* Ge dangling bond (backed by two Ge and one O) with added OH near the interface of SiO2 on Ge(001), 0.6 Å into the Ge from interface 1: DFT (r2SCAN) (remark: one site in one model; the site was built around H, so may be tight; a lower structure may be missing; not checked against measurements) E_b (positive if bound) relative to an isolated OH radical at fixed charge 0 4.00 eV, binding energy (positive if bound) relative to a free OH radical (Fermi level at the VBM of Ge) 3.81 eV, binding energy (positive if bound) relative to a free OH radical (Fermi level at mid-gap of Ge) 3.68 eV, binding energy (positive if bound) relative to a free OH radical (Fermi level at the CBM of Ge) 3.55 eV
* Si dangling bond (backed by three O) with added OH near the interface of SiO2 on the polar faces of 4H-SiC, 4.6 Å into the amorphous SiO2 from interface 1, the Si face, (0001), of 4H-SiC against SiO2: DFT (r2SCAN) (remark: one site in one model; the site was built around H, so may be tight; a lower structure may be missing; not checked against measurements) E_b (positive if bound) relative to an isolated OH radical at fixed charge 0 5.95 eV, binding energy (positive if bound) relative to a free OH radical (Fermi level at the VBM of 4H-SiC) 4.45 eV, binding energy (positive if bound) relative to a free OH radical (Fermi level at mid-gap of 4H-SiC) 5.75 eV, binding energy (positive if bound) relative to a free OH radical (Fermi level at the CBM of 4H-SiC) 5.95 eV
* Si dangling bond (backed by two Si and one Ge) with added OH near the interface of HfO2/SiO2 on Si0.75Ge0.25(001) strained to Si, 0.5 Å into the Si0.75Ge0.25 from interface 1, the upper (001) face of Si0.75Ge0.25 against SiO2: hybrid DFT (HSE06) (remark: one site in one model; the site was built around H, so may be tight; a lower structure may be missing; not checked against measurements) E_b (positive if bound) relative to an isolated OH radical at fixed charge 0 4.68 eV, binding energy (positive if bound) relative to a free OH radical (Fermi level at the VBM of Si0.75Ge0.25) 4.68 eV, binding energy (positive if bound) relative to a free OH radical (Fermi level at mid-gap of Si0.75Ge0.25) 4.68 eV, binding energy (positive if bound) relative to a free OH radical (Fermi level at the CBM of Si0.75Ge0.25) 4.33 eV
* As dangling bond (backed by one Al, one Ga and one In) with added OH near the interface of Al2O3 on As-terminated In0.5Ga0.5As(001), 0.8 Å into the In0.5Ga0.5As from interface 2, the lower As-terminated (001) face of In0.5Ga0.5As against Al2O3: DFT (r2SCAN) (remark: one site in one model; the carrier is trapped on other atoms nearby; the site was built around H, so may be tight; a lower structure may be missing; the passivant also bonds to other atoms; a nearby site is lower; a lower state of another sort isn't counted; not checked against measurements) E_b (positive if bound) relative to an isolated OH radical at fixed charge 0 3.47 eV
* a Si dangling bond (backed by two N and one O) with added OH near the interface of Si2N2O on Si(001), 3.5 Å into the amorphous Si2N2O from interface 1: HISS (remark: one site in one model; the site was built around H, so may be tight; a lower structure may be missing; not checked against measurements) E_b (positive if bound) relative to an isolated OH radical at fixed charge 0 5.67 eV, binding energy (positive if bound) relative to a free OH radical (Fermi level at the VBM of Si) 5.67 eV, binding energy (positive if bound) relative to a free OH radical (Fermi level at mid-gap of Si) 5.67 eV, binding energy (positive if bound) relative to a free OH radical (Fermi level at the CBM of Si) 5.67 eV
* Si dangling bond (backed by three Si) with added OH near the interface of nitrided SiO2 on Si(001), 1.4 Å into the Si from interface 1: DFT (r2SCAN) (remark: one site in one model; the site was built around H, so may be tight; a lower structure may be missing; not checked against measurements) E_b (positive if bound) relative to an isolated OH radical at fixed charge 0 4.71 eV, binding energy (positive if bound) relative to a free OH radical (Fermi level at the VBM of Si) 4.71 eV, binding energy (positive if bound) relative to a free OH radical (Fermi level at mid-gap of Si) 4.71 eV, binding energy (positive if bound) relative to a free OH radical (Fermi level at the CBM of Si) 4.52 eV